Computed values

Compound	Space group	System	Theory	Remark	Result
GeHfO₆Si	P2, no. 3	-	DFT (PBEsol)	-	conduction-band effective mass 0.67 m_e
alpha-AlLiO₂	R-3m, no. 166	(11-20) surface, thickness t = 8.4 Å	DFT (PBE)	-	computed minimum direct energy gap 3.537 eV
Br₂NbSSe	P-1, no. 2	2D sheet, 1-layer-thick film	PBE+D3(BJ)	-	IP 5.2 eV
OSn	Pmn2₁, no. 31	2D sheet, 3 monolayers	PBE+D3(BJ)	-	conduction-band effective mass 0.35 m_e
Al₂B₉GeSb₁₂	Cm, no. 8	near pair	PBE+D3(BJ)	doubtful: the cells may differ in a second way, such as a distortion that only some of them made, so their differences needn't come from the stated change	electronic DOS in a window of about ±0.4 eV centered on the Fermi energy 0.162 states/eV per atom
TiCrAlC	P-3m1	-	r2SCAN meta-GGA	-	electronic DOS in a window of about ±0.2 eV centered on the Fermi energy 0.428 states/eV per atom
Al₄GeS₁₀Si	Pmn2₁, no. 31	neutral sulfur vacancy (VS) (site 5 of 8), 32-atom supercell, referenced to the pure elements	DFT (PBEsol)	doubtful: it includes the strain energy of another functional's geometry	formation energy 3.2 eV
CuAu-type NiPt	-	(110) surface, thickness t = 5.7 Å	DFT (PBEsol)	-	E_vac − EF 5.4 eV
R8 Ge	-	(11-20) surface, d_slab = 17.5 Å, hydrogen termination	DFT-LDA	doubtful	E_vac − EF 3.9 eV
Cd₄SSe₃	P-43m, no. 215	gallium on the cadmium site (GaCd), 1/16 substitution	r2SCAN meta-GGA	doubtful	substitutional energy 1.0 eV
zinc-blende SiGe	F-43m	(110) surface, 9.8 Å film, hydrogen-capped	PW91+SOC	-	computed minimum direct energy gap 1.075 eV
NTa	P6₃/mmc, no. 194	-	DFT-LDA	-	electronic DOS in a window of about ±0.4 eV centered on the Fermi energy 0.160 states/eV per atom